Computed values

crystal	space group	case	method	remark	energy of formation [eV]
MoMn2Al	Fm-3m	neutral Mo vacancy, 32-atom cell, from the pure elements	PBEsol	-	3.19
GaAg2SrGe	I4mm	point defect Ge_i^0, 25-atom supercell, referenced to the pure elements	BEEF-vdW	doubtful: it includes the strain energy of another functional's geometry	2.07
Cu3BaS3	R-3	point defect S_Cu^0, 28-atom supercell, referenced to the pure elements	optB88-vdW	doubtful: it includes the strain energy of another functional's geometry	1.69
Ba2ScZrO6	Fm-3m	neutral Ba interstitial, 30-atom cell, from the pure elements	r²SCAN	-	2.09
Pt3GaO8	R-3m	neutral Ga-on-Pt antisite, 24-atom cell, from the pure elements	r2SCAN+D3(BJ)	-	-2.37
ordered Mg0.5Zn0.5Sc	P4/mmm	point defect Zn_Sc^0, 32-atom supercell, referenced to the pure elements	optPBE-vdW	doubtful: it includes the strain energy of another functional's geometry	0.41
AlAuNiHf	P-3m1	point defect Va_Hf^0, 32-atom supercell, referenced to the pure elements	MACE-MPA-0 (machine-learned potential)	-	3.24
LaTa2Ir2	I4/mmm	neutral La-on-Ta antisite, 25-atom cell, from the pure elements	PET-MAD-S 1.6 (machine-learned potential)	-	0.87
SrPdRhGe2	P4/nmm	neutral Rh vacancy, 30-atom cell, from the pure elements	PBEsol	-	2.15
SnPbMg2S4	P2/m	point defect Sn_i^0, 32-atom supercell, referenced to the pure elements	SevenNet-l3i5+D3(BJ) (machine-learned potential)	doubtful	2.19
Cs4HCl2Br	P2/m	point defect Va_Cl^0 (site 2 of 2), 32-atom supercell, referenced to the pure elements	r²SCAN	-	4.65
CsYCdBr6	P312	neutral Cs interstitial, 27-atom cell, from the pure elements	LDA	doubtful: it includes the strain energy of another functional's geometry	-1.28